Q: What does HSEsol give for FrKAg2Te2 (P-3m1)?
A: The calculated band gap is 1.2 eV.